## Ta2NbV3N6 [P31m]
vdW-DF-cx results
remark: doubtful: it includes the strain energy of another functional's geometry
energy of mixing from NbVN2 and TaVN2 in the P3m1 structure: -0.017 meV/atom